First-principles data

r2SCAN, quasi-harmonic to first order predicts that orthorhombic Ca3YZn4 [Amm2, #38] has a r2SCAN-calculated average linear thermal expansivity at T = 300 K of 18.0 ×10⁻⁶ K⁻¹, a r2SCAN Grüneisen parameter γ at 300 K of 1.26 and a constant-volume thermal pressure coefficient at 300 K from the r2SCAN functional of 2.05 MPa/K.
r2SCAN, quasi-harmonic to first order predicts that β-Ga2O3 [C2/m] has a r2SCAN-calculated average linear thermal expansivity at T = 300 K of 5.3 ×10⁻⁶ K⁻¹, a mean αL (r²SCAN, 300–1000 K) of 6.8 ×10⁻⁶ K⁻¹, a r2SCAN Grüneisen parameter γ at 300 K of 0.98, a constant-volume thermal pressure coefficient at 300 K from the r2SCAN functional of 2.82 MPa/K, a r2SCAN lattice thermal expansion coefficient (1/a)(da/dT) at 300 K of 4.0 ×10⁻⁶ K⁻¹ and a linear thermal expansion coefficient along the b axis at 300 K (r2SCAN) of 6.2 ×10⁻⁶ K⁻¹. When Ga2O3 (C2/m) is measured, the linear thermal expansion coefficient is 7 10⁻⁶/K.
r2SCAN, quasi-harmonic to first order gives orthorhombic Pd2B [Pnnm, #58] a r2SCAN-calculated average linear thermal expansivity at T = 300 K of 9.38 ×10⁻⁶ K⁻¹, a mean αL (r²SCAN, 300–1000 K) of 10.5 ×10⁻⁶ K⁻¹, a r2SCAN Grüneisen parameter γ at 300 K of 1.81 and a constant-volume thermal pressure coefficient at 300 K from the r2SCAN functional of 5.03 MPa/K.
r2SCAN, quasi-harmonic to first order gives triclinic Ga2Ti2O7 [P-1, #2] a r2SCAN-calculated average linear thermal expansivity at T = 300 K of 6.4 ×10⁻⁶ K⁻¹, a mean αL (r²SCAN, 300–1000 K) of 7.83 ×10⁻⁶ K⁻¹, a r2SCAN Grüneisen parameter γ at 300 K of 1.27 and a constant-volume thermal pressure coefficient at 300 K from the r2SCAN functional of 3.80 MPa/K.
r2SCAN, quasi-harmonic to first order predicts that cubic V6MnGa [Pm-3, #200] has a r2SCAN-calculated average linear thermal expansivity at T = 300 K of 8.08 ×10⁻⁶ K⁻¹, a mean αL (r²SCAN, 300–1000 K) of 8.7 ×10⁻⁶ K⁻¹, a r2SCAN Grüneisen parameter γ at 300 K of 1.35 and a constant-volume thermal pressure coefficient at 300 K from the r2SCAN functional of 3.92 MPa/K.